Ta2WSb (P42/mmc) by r2SCAN+rVV10, with independent particles → k_film(193 nm) 2.25, film n at 193 nm 1.81, thickness giving an optical density (OD) of 3 at a wavelength of 193 nm 47 nm
Ag3Au2K (P6/mmm, #191) by r2SCAN → 300 K resistivity of 8-nm-wide square nanowires calculated with the r²SCAN functional 12.9 μΩ·cm
GaHg2O4Rb (P42/n, #86) by r2SCANh (remark: without LO-TO splitting) → highest phonon wavenumber at q = 0 (without LO–TO splitting) 835 cm⁻¹
MgS5Zn4 (Imm2, #44) by r2SCAN+rVV10 → E_f -1.10 eV atom⁻¹
AuCuSiTe4Zn (I-4, #82), temperature: 600, bands: hse06, carriers: electrons, doping: 19 by phonons at Γ and the response to a field (r2SCAN+rVV10) → static permittivity entered in the AMSET transport calculation 14.8, effective polar optical phonon energy 15 meV
Hf7O16Si (F-43m, #216) by r2SCAN → optical dielectric constant 4.58, lowest optical phonon frequency ω_opt(Γ) 56 cm⁻¹, frequency of the highest optical mode at the Γ point (LO–TO splitting included) 827 cm⁻¹, mean wavenumber of the polar vibrational modes 205 cm⁻¹
Ba4CaNb2O12Ti (R3m, #160) by HSE06 → calculated Eg 4.14 eV
YCo4Sn3Sb9 (R3) by r2SCAN+rVV10 → decomposition energy ΔEd (compound minus competing phases) 42 meV per atom